{"formula": "(100) CaBe2N2 surface", "sg": "I4/mcm", "case": "8.3 Å film", "xc": "r²SCAN", "VBM depth below vacuum [eV]": 5.10}
{"formula": "BeAg2SiSe4", "sg": "I-4", "xc": "HLE17", "strong optical absorption onset E_onset at 10 μm⁻¹ [eV]": 3.013, "spectral reflectance at 589 nm [%]": 20.58, "RI at 589 nm": 2.661, "absorption index k at 589 nm": 0.001, "RI at 193 nm": 2.193, "absorption index k at 193 nm": 1.657}
{"formula": "Mg4Ag2Cu", "sg": "R-3m", "xc": "LDA", "near-Fermi-level density of states (DOS, window half-width ≈ 0.4 eV) [states/eV per atom]": 0.319}
{"formula": "gallia", "sg": "P63/mmc", "case": "neutral fluorine at an interstitial site, 40-atom cell", "xc": "HSE06", "theoretical width of the largest electronic gap close to EF [eV]": 2.025, "theoretical HOMO-LUMO gap [eV]": 2.025, "total spin magnetic moment of the cell [μ_B]": 1, "largest local magnetic moment (spin contribution) [μ_B]": 0.657, "observed": "undoped Ga2O3 (γ, defect spinel): band gap = 5.0 eV"}